According to rev-vdW-DF2, AsSeCl (P3m1, No. 156) has a bulk elastic modulus of 31 GPa.